{"formula": "bare TiN(100)", "case": "surface Ti atom (bonded to 5 N, and to P of the adsorbate; 0.1 Å below the adsorbate-free surface's top heavy atom) beside reacted PCl3 (split into Cl2P (on Ti) and Cl (on Ti)), coverage 0.86 per nm²", "xc": "r²SCAN+rVV10", "remark": "other products may be lower", "minimum Ti–N bond length [Å]": 2.10, "longest Ti-N bond distance [Å]": 2.14, "Ti–P(ads) bond length [Å]": 2.63}